DFT results

At the harmonic transition-state theory on RPBE//rev-vdW-DF2 level, the reaction Ru(dmbd)(CO)2* → Ru(CO)2* + dmbd* on Al/Ru-terminated RuAl(110) (dmbd: 2,3-dimethylbutadiene) (remark: the saddle is mainly another motion than the bond's breaking) shows a lg(k_fwd/s⁻¹) at 200 °C of -3.8, a lg(k_fwd/s⁻¹) at 300 °C of -1.1, a lg(k_fwd/s⁻¹) at 400 °C of 0.9 and a log10 of the reverse rate constant in s⁻¹ at 300 °C, per site at unit coverages of -0.8.
At the harmonic transition-state theory on r²SCAN+rVV10//rev-vdW-DF2 level, the reaction Ir(CH2CHCH2)(CO)3* → Ir(CO)3* + CH2CHCH2* on Ir(100) (remark: the same calculation in rev-vdW-DF2 missed its lab check on barriers; it probably has a faster way to split) shows a lg(k_fwd/s⁻¹) at 200 °C of 9.3, a lg(k_fwd/s⁻¹) at 300 °C of 10.0, a lg(k_fwd/s⁻¹) at 400 °C of 10.5, a log10 of the reverse rate constant in s⁻¹ at 300 °C, per site at unit coverages of 4.8 and a log10 of the reactive sticking coefficient at 300 °C of 0.0.
According to harmonic transition-state theory on optB88-vdW//rev-vdW-DF2, the reaction Al(CH3CH(CH2)CH3)2Cl* → Al(CH3CH(CH2)CH3)2* + Cl* on Al/Cu-terminated η2-CuAl(001) (axes b < c < a) (remark: the same calculation in rev-vdW-DF2 missed its lab check on barriers) has a lg(k_fwd/s⁻¹) at 200 °C of 8.1, a lg(k_fwd/s⁻¹) at 300 °C of 9.0, a lg(k_fwd/s⁻¹) at 400 °C of 9.6, a log10 of the reverse rate constant in s⁻¹ at 300 °C, per site at unit coverages of 10.8 and a log10 of the reactive sticking coefficient at 300 °C of 0.0.
According to harmonic transition-state theory on optB88-vdW//rev-vdW-DF2, the reaction SiCl4* → SiCl3* + Cl* on Si-terminated CoSi2(111) precovered with 9.0 Cl per nm² (1.12 nm² cell) (remark: the same calculation in rev-vdW-DF2 missed its lab check on clean surfaces' barriers; the surface itself rearranges; the barrier may be too high, as the path starts above the reactants' lowest state; the saddle has no imaginary mode on a rigid slab; the layer rearranges into a higher form than its reference, and a lower one may exist; may include a further rebuilding of the surface; the saddle is mainly another motion than the bond's breaking; may be too fast, as any rise to the separated fragments isn't counted) has a lg(k_fwd/s⁻¹) at 200 °C of -19.2, a lg(k_fwd/s⁻¹) at 300 °C of -13.8 and a lg(k_fwd/s⁻¹) at 400 °C of -9.9.
At the harmonic transition-state theory on rev-vdW-DF2 level, HCOOH* → HCOO* + H* on Ru(10-15) with 1.2 nm⁻² of preadsorbed 1,3-cyclohexadiene (1.69 nm² cell, chd: 1,3-cyclohexadiene) (remark: this method missed its lab check on clean surfaces' barriers) shows a lg(k_fwd/s⁻¹) at 200 °C of 11.9, a lg(k_fwd/s⁻¹) at 300 °C of 12.2, a lg(k_fwd/s⁻¹) at 400 °C of 12.5 and a log10 of the reverse rate constant in s⁻¹ at 300 °C, per site at unit coverages of 0.3.
According to harmonic transition-state theory on r²SCAN+rVV10//rev-vdW-DF2, the reaction HfBr4* + H* → HfBr3* + HBr* on Hf/N-terminated HfN(100) (remark: the same calculation in rev-vdW-DF2 missed its lab check on barriers; freeing the products takes more than this barrier; a reactant or product has no intact minimum) has a log10 k_fwd (s⁻¹ per site, unit coverages) at 200 °C of -24.6, a log10 k_fwd (s⁻¹ per site, unit coverages) at 300 °C of -17.9 and a log10 k_fwd (s⁻¹ per site, unit coverages) at 400 °C of -13.2.
According to harmonic transition-state theory on rev-vdW-DF2, CHOH* dissociation to CH* + OH* on NiAl(100)-Al (remark: this method missed its lab check on barriers) has a lg(k_fwd/s⁻¹) at 200 °C of 12.8, a lg(k_fwd/s⁻¹) at 300 °C of 12.9, a lg(k_fwd/s⁻¹) at 400 °C of 12.9 and a log10 of the reverse rate constant in s⁻¹ at 300 °C, per site at unit coverages of -6.0.
At the harmonic transition-state theory on optB88-vdW//rev-vdW-DF2 level, the reaction H2* → 2 H* on Ni-terminated δ-Ni2Si(100) (axes b < a < c) precovered with 11.5 H per nm² (periodic surface cell of 1.05 square nanometres) (remark: the same calculation in rev-vdW-DF2 missed its lab check on clean surfaces' barriers) shows a lg(k_fwd/s⁻¹) at 200 °C of 7.6, a lg(k_fwd/s⁻¹) at 300 °C of 8.5, a lg(k_fwd/s⁻¹) at 400 °C of 9.2, a log10 of the reverse rate constant in s⁻¹ at 300 °C, per site at unit coverages of 13.1 and a common logarithm of the reaction probability per surface collision from the gas phase at 300 °C, layer blocking not included of -5.2.
At the harmonic transition-state theory on r²SCAN+rVV10//rev-vdW-DF2 level, the reaction Mo(C6H6)2* → Mo(cyclo[CCHCHCHCHCH])(C6H6)* + H* on Mo(321) precovered with 10.8 O per nm² (periodic surface cell of 1.67 square nanometres) (remark: the same calculation in rev-vdW-DF2 missed its lab check on clean surfaces' barriers; includes a transfer of charge that depends on the cell, and is probably overstated; an adsorbed state may be short-lived; it may split as it lands; may be too fast, as any rise to the separated fragments isn't counted) shows a lg(k_fwd/s⁻¹) at 200 °C of 5.9, a lg(k_fwd/s⁻¹) at 300 °C of 7.0 and a lg(k_fwd/s⁻¹) at 400 °C of 7.8.
At the harmonic transition-state theory on r²SCAN+rVV10//rev-vdW-DF2 level, HCHO* → HCO* + H* on Rh(111) already carrying 9.9 × 10¹⁴ CO/cm² (periodic surface cell of 1.01 square nanometres) (remark: the same calculation in rev-vdW-DF2 missed its lab check on clean surfaces' barriers; the barrier may be too high, as the path starts above the reactants' lowest state; the slab's lower magnetic state isn't used) shows a lg(k_fwd/s⁻¹) at 200 °C of 8.4, a lg(k_fwd/s⁻¹) at 300 °C of 9.0, a lg(k_fwd/s⁻¹) at 400 °C of 9.5 and a log10 of the reverse rate constant in s⁻¹ at 300 °C, per site at unit coverages of 5.5.
At the harmonic transition-state theory on rev-vdW-DF2 level, the reaction TiCl4* + SiH3* → TiCl3* + SiH3Cl* on Si/Ti-terminated C54-TiSi2(131) (axes a < b < c) (remark: this method missed its lab check on barriers; the saddle has no imaginary mode on a rigid slab; the barrier may be too low, as DFT didn't follow the whole path) shows a log10 k_fwd (s⁻¹ per site, unit coverages) at 200 °C of -0.9, a log10 k_fwd (s⁻¹ per site, unit coverages) at 300 °C of 1.5, a log10 k_fwd (s⁻¹ per site, unit coverages) at 400 °C of 3.2 and a log10 of the reverse rate constant in s⁻¹ at 300 °C, per site at unit coverages of 1.6.
At the harmonic transition-state theory on r²SCAN+rVV10//rev-vdW-DF2 level, CF2CCHC(CF2)OH* → CF2CCHC(CF2)O* + H* on θ-CuAl2(101) (Al/Cu-terminated) (remark: the same calculation in rev-vdW-DF2 missed its lab check on barriers) shows a lg(k_fwd/s⁻¹) at 200 °C of 8.6, a lg(k_fwd/s⁻¹) at 300 °C of 9.4, a lg(k_fwd/s⁻¹) at 400 °C of 9.9, a log10 of the reverse rate constant in s⁻¹ at 300 °C, per site at unit coverages of 0.2 and a log10 of the reactive sticking coefficient at 300 °C of 0.0.